Crystal & Space group & System & Functional & Result & observed \\
\hline
Sb5B24O2N22Br6F & No. 1 & - & r²SCAN+rVV10 & crystallographic density Dx 3.33 g/cm^3; formation energy ΔEcp relative to the most competing phases 26 meV atom⁻¹; cohesion energy 6.08 eV atom⁻¹ & - \\
MgAuScSiS4 & No. 148 & - & r²SCAN+rVV10 & crystallographic density Dx 4.48 g/cm^3; formation energy ΔEcp relative to the most competing phases 182 meV atom⁻¹; cohesion energy 4.54 eV atom⁻¹; density of states at the Fermi level 0.10 per eV per atom & - \\
Co2PtSn & No. 119 & - & r2SCAN & crystallographic density Dx 12.34 g/cm^3; formation energy ΔEcp relative to the most competing phases 266 meV atom⁻¹; cohesion energy 4.64 eV atom⁻¹; density of states at the Fermi level 0.44 per eV per atom & - \\
FrWCl7 & No. 1 & - & r2SCAN & crystallographic density Dx 3.56 g/cm^3; formation energy ΔEcp relative to the most competing phases 47 meV atom⁻¹ & - \\
Sr2ScO3 & No. 107 & - & r2SCAN & crystallographic density Dx 4.18 g/cm^3; formation energy ΔEcp relative to the most competing phases 69 meV atom⁻¹; cohesion energy 5.74 eV atom⁻¹; density of states at the Fermi level 0.05 per eV per atom & - \\
NaTiVN3 & Pc & - & r2SCAN & crystallographic density Dx 4.34 g/cm^3; formation energy ΔEcp relative to the most competing phases 44 meV atom⁻¹; cohesion energy 5.37 eV atom⁻¹ & - \\
AgSn2Bi3 & No. 164 & - & r²SCAN+rVV10 & crystallographic density Dx 9.32 g/cm^3; formation energy ΔEcp relative to the most competing phases 127 meV atom⁻¹; cohesion energy 2.83 eV atom⁻¹; density of states at the Fermi level 0.55 per eV per atom & - \\
MnZrGeN3 & No. 5 & - & r2SCAN & crystallographic density Dx 5.97 g/cm^3; formation energy ΔEcp relative to the most competing phases 84 meV atom⁻¹; cohesion energy 5.39 eV atom⁻¹; density of states at the Fermi level 0.11 per eV per atom & - \\
Y3Fe2Si3 & Cmcm & - & r2SCAN & crystallographic density Dx 5.09 g/cm^3; formation energy ΔEcp relative to the most competing phases 39 meV atom⁻¹; cohesion energy 5.10 eV atom⁻¹; density of states at the Fermi level 0.38 per eV per atom & - \\
MoCoPt2 & No. 51 & - & r2SCAN & crystallographic density Dx 15.80 g/cm^3; formation energy ΔEcp relative to the most competing phases 73 meV atom⁻¹; cohesion energy 5.65 eV atom⁻¹; density of states at the Fermi level 0.71 per eV per atom & - \\
BiVO4 & No. 180 & - & r2SCAN & crystallographic density Dx 5.29 g/cm^3; formation energy ΔEcp relative to the most competing phases 97 meV atom⁻¹; cohesion energy 5.07 eV atom⁻¹ & BiVO4 (pucherite, Pbcn): density 6.69 g/cm³ \\
YCoC & No. 131 & - & PBEsol & crystallographic density Dx 6.05 g/cm^3; formation energy ΔEcp relative to the most competing phases -9 meV atom⁻¹; density of states at the Fermi level 0.76 per eV per atom & - \\
Y2Be2ZrO7 & P-421m & - & r2SCAN & crystallographic density Dx 4.69 g/cm^3; formation energy ΔEcp relative to the most competing phases 139 meV atom⁻¹; cohesion energy 6.87 eV atom⁻¹ & - \\
Y4MnN5 & No. 87 & - & r2SCAN & crystallographic density Dx 5.79 g/cm^3; formation energy ΔEcp relative to the most competing phases 127 meV atom⁻¹; cohesion energy 5.92 eV atom⁻¹ & - \\
CaIn2TiO6 & No. 7 & - & r2SCAN & crystallographic density Dx 5.70 g/cm^3; formation energy ΔEcp relative to the most competing phases 33 meV atom⁻¹; cohesion energy 5.48 eV atom⁻¹ & - \\
Zn3Sb2P4 & Pc & - & r²SCAN+rVV10 & crystallographic density Dx 4.57 g/cm^3; formation energy ΔEcp relative to the most competing phases 59 meV atom⁻¹; cohesion energy 2.93 eV atom⁻¹ & - \\
SnSb2Se3S & No. 6 & - & r²SCAN+rVV10 & crystallographic density Dx 5.54 g/cm^3; formation energy ΔEcp relative to the most competing phases 9 meV atom⁻¹; cohesion energy 3.24 eV atom⁻¹ & - \\
YInHfTe5 & No. 11 & - & r²SCAN+rVV10 & crystallographic density Dx 6.07 g/cm^3; formation energy ΔEcp relative to the most competing phases 38 meV atom⁻¹; cohesion energy 4.26 eV atom⁻¹ & - \\
Pt3AlO2 & R-3m & - & r2SCAN & crystallographic density Dx 14.67 g/cm^3; cohesion energy 5.69 eV atom⁻¹; density of states at the Fermi level 0.717 per eV per atom & - \\
La8MgNi6 & No. 148 & spin-unpolarized & r2SCAN & crystallographic density Dx 6.57 g/cm^3; cohesion energy 4.31 eV atom⁻¹; density of states at the Fermi level 0.946 per eV per atom & - \\
CeSm2Ru2 & No. 15 & - & r2SCAN & crystallographic density Dx 9.13 g/cm^3; formation energy ΔEcp relative to the most competing phases -6 meV atom⁻¹; density of states at the Fermi level 0.78 per eV per atom & - \\
Mn2VS4 & No. 2 & - & r2SCAN & crystallographic density Dx 3.88 g/cm^3; formation energy ΔEcp relative to the most competing phases 24 meV atom⁻¹; cohesion energy 4.35 eV atom⁻¹ & - \\
Mg3VN2Se2 & No. 14 & - & r²SCAN+rVV10 & crystallographic density Dx 3.95 g/cm^3; formation energy ΔEcp relative to the most competing phases 80 meV atom⁻¹; cohesion energy 4.46 eV atom⁻¹ & - \\
VPt2Al3 & No. 164 & - & r2SCAN & crystallographic density Dx 9.41 g/cm^3; formation energy ΔEcp relative to the most competing phases 18 meV atom⁻¹; cohesion energy 5.38 eV atom⁻¹; density of states at the Fermi level 0.32 per eV per atom & - \\
Zn3Mo2N4 & No. 156 & - & r2SCAN & crystallographic density Dx 7.44 g/cm^3; formation energy ΔEcp relative to the most competing phases 19 meV atom⁻¹; cohesion energy 4.24 eV atom⁻¹; density of states at the Fermi level 0.10 per eV per atom & - \\
ordered BiSb1.5P1.5 & No. 2 & - & r²SCAN+rVV10 & crystallographic density Dx 6.52 g/cm^3; formation energy ΔEcp relative to the most competing phases 31 meV atom⁻¹; cohesion energy 2.99 eV atom⁻¹; density of states at the Fermi level 0.08 per eV per atom & - \\
CrIr2Ag & No. 12 & - & r2SCAN & crystallographic density Dx 15.59 g/cm^3; formation energy ΔEcp relative to the most competing phases 66 meV atom⁻¹; cohesion energy 5.27 eV atom⁻¹; density of states at the Fermi level 0.60 per eV per atom & - \\
YCoHfN3 & No. 59 & - & r2SCAN & crystallographic density Dx 8.80 g/cm^3; formation energy ΔEcp relative to the most competing phases 7 meV atom⁻¹; cohesion energy 6.32 eV atom⁻¹ & - \\
MnAu6Zn & No. 107 & - & r2SCAN & crystallographic density Dx 16.06 g/cm^3; formation energy ΔEcp relative to the most competing phases 19 meV atom⁻¹; cohesion energy 3.33 eV atom⁻¹; density of states at the Fermi level 0.25 per eV per atom & - \\
Sc3Pt2In3 & No. 189 & - & r2SCAN & crystallographic density Dx 8.92 g/cm^3; formation energy ΔEcp relative to the most competing phases -32 meV atom⁻¹; cohesion energy 4.78 eV atom⁻¹; density of states at the Fermi level 0.56 per eV per atom & - \\
CaCO3 & P21 & - & r2SCAN & crystallographic density Dx 2.86 g/cm^3; cohesion energy 6.05 eV atom⁻¹ & CaCO3 (R-3c): cohesive energy 2850 kJ/mol (standard enthalpy of atomization); CaCO3 (calcite, R-3c): density 2.71 g/cm³ (298 K) \\
Ta7BiP & C2/m & - & r²SCAN+rVV10 & crystallographic density Dx 14.99 g/cm^3; formation energy ΔEcp relative to the most competing phases 47 meV atom⁻¹; cohesion energy 7.42 eV atom⁻¹; density of states at the Fermi level 0.63 per eV per atom & - \\